- bare α-Al2O3(0001), surface Al atom (bonded to 5 O; 1.5 Å below the adsorbate-free surface's top heavy atom) beside intact adsorbed dicobalt hexacarbonyl tert-butylacetylene, coverage 0.73 per nm²: HSE06 ΔSCF on r2SCAN+rVV10 geometries (remark: its lab check passed, but had no case like this; a bond of the surface opens) core-level Al 2p3/2 binding-energy shift (relative to the substrate's own line) 0.10 eV